DFT results

With r2SCAN on HSE06 geometries, we obtain for Sc on Al's site next to Zr on Al's site in wurtzite AlN (P63mc) (charge -1, spin 1, about Cs symmetry, nucleus: N with 2 Al at 1.80 Å, 1 Zr at 2.09 Å and 1 Sc at 2.12 Å, 2.09 Å from the atom with the most spin) (remark: in a test radical the isotropic part was over 25% off the all-electron value) a ¹⁴N isotropic hyperfine coupling constant of -0.59 MHz and a dipolar hyperfine coupling T of ¹⁴N (A∥ = A_iso + 2T) of -0.84 MHz. Calculations on a defect pair of B-site C and N-site C in h-BN (at the measured lattice, charge +1, spin 1/2, about C2v symmetry, nucleus: N with 3 B at 1.43 to 1.46 Å, 4.28 Å from the atom with the most spin) with r2SCAN on HSE06 geometries (remark: in a test radical the isotropic part was over 25% off the all-electron value) yield a ¹⁴N isotropic hyperfine coupling constant of 1.83 MHz and a dipolar hyperfine coupling T of ¹⁴N (A∥ = A_iso + 2T) of 1.49 MHz. Calculations on Ga-site W in GaN (charge +1, spin 1, about C3v symmetry, nucleus: N with 4 Ga at 1.94 to 1.95 Å, 4.99 Å from the atom with the most spin, mean of 3 alike) with PBEsol on HSE06 geometries yield a ¹⁴N isotropic hyperfine coupling constant of 1.54 MHz, a dipolar hyperfine coupling T of ¹⁴N (A∥ = A_iso + 2T) of 0.15 MHz, an e²Qq/h (¹⁴N) of 0.14 MHz and a Voronoi spin population of the atom of 0.006 electrons.